Ag<sub>2</sub>CdSiSe<sub>2</sub>Te<sub>2</sub> (Fmm2, #42) by PBEsol (remark: doubtful: the gap is so narrow that the bands may be crossed or inverted) -> computed VBM–CBM gap 0.03 eV
Ag4Cd2Si2Se7S (Pm) by HSE06 -> computed VBM–CBM gap 1.49 eV
In<sub>4</sub>NP<sub>3</sub> (R3m, #160), (0001) plane strained biaxially by +2% by HSE06 -> computed VBM–CBM gap 0.00 eV
YRhZn (Cmcm, #63) by r2SCAN -> computed VBM–CBM gap 0.00 eV
BaZn<sub>2</sub>PtAu (I4mm, #107) by HSE06 -> computed VBM–CBM gap 0.00 eV
ErCoAg (Imma, #74) by HSE12 -> computed VBM–CBM gap 0.00 eV
Be<sub>2</sub>CdZn<sub>2</sub>Te<sub>5</sub> (I-4m2, #119) by HSE06 -> computed VBM–CBM gap 2.35 eV
HfVBr<sub>6</sub> (P-31m, #162) by HISS -> computed VBM–CBM gap 3.59 eV
CdIn<sub>2</sub>SnO<sub>6</sub> (R3, #146), -1.5% [1-100] uniaxial strain by HSE06 -> computed VBM–CBM gap 2.59 eV
BaAlGaSe<sub>4</sub> (Ama2, #40) by SOGGA11 -> computed VBM–CBM gap 2.95 eV
Zr<sub>4</sub>PtCu (I422, #97) by r2SCAN+rVV10 -> computed VBM–CBM gap 0.00 eV
CsZnAs (P-6m2), on the lattice of CsZnP by LAK -> computed VBM–CBM gap 0.86 eV